| Crystal | Symmetry | Case | Theory | Remark | on-site force constant of Sr along the softest direction [eV/Å²] | Middle eigenvalue of the on-site force-constant matrix of Sr [eV/Å²] | Maximum principal value of the onsite force-constant tensor Φii of the strontium atom [eV/Å²] |
|---|---|---|---|---|---|---|---|
| ZnInGaO4 | R3m | Sr-for-In substitution, ordered approximant, net defect charge -1 e | GGA-PBEsol | its small supercell probably lowers the symmetry | 5.7 | 13.4 | 13.4 |